Calculated properties

BaSrAsI (R3m), -0.8% biaxial strain in the (11-20) plane
functional: rSCAN
calculated band gap: 1.63 eV

Cs5Rb3Te4 (Pm)
functional: r2SCAN
mean electronic relative permittivity: 3.727
long-wavelength refractive index (mean over directions): 1.930

vanadium boride V3B4 (Immm)
functional: AM05
density of states within about 0.2 eV of the Fermi level: 0.412 states/eV per atom

lanthanum tantalum niobium selenide La2TaNbSe8 (C2)
functional: r2SCAN
density: 6.087 g/cm³
mean distance to the nearest neighbour: 2.591 Å
lattice constant a: 8.463 Å
lattice constant b: 14.46 Å
lattice constant c: 6.503 Å
β of the conventional cell: 125.8 °

CaPdF6 (Fm-3m), +1% biaxial strain in the (111) plane
functional: r2SCAN
static dielectric constant: 4.5

rubidium cesium gold phosphide RbCsAu4P2 (I-4m2)
functional: LDA
remark: doubtful
mean electron effective mass: 0.10 electron masses

ZrNbAlC (P-6m2)
functional: SevenNet-0 (machine-learned potential)
elastic Debye temperature: 388.1 K

Y-Ti-Nb-Ir compound YTiNbIr2 (I-4m2)
functional: PBEsol+DMFT
largest lasting moment of a d shell in the paramagnet: 0.102 μB
largest instantaneous moment of a d shell: 1.720 μB
mass enhancement of the quasiparticles: 1.059

Rb2AuCuTe2 (C2/m)
functional: r2SCAN
volume: 39.3 Å³ per atom

Y-Cu-Al compound YCu3Al2 (P6/mmm)
functional: r²SCAN+SOC
formation energy: -0.39 eV per atom

Ga4 Hg1 P4 Te1 (R3m), (0001) in-plane biaxial strain of -3.6%
functional: PET-OMat-S (machine-learned potential)
remark: without LO-TO splitting
highest zone-center phonon frequency: 372 cm⁻¹

RuCu2Ag (F-43m)
functional: HSEsol
remark: doubtful: the cell is unstable against strain in DFT
elastic constant C11: 118.2 GPa
elastic constant C12: 149.1 GPa
elastic constant C44: 63.78 GPa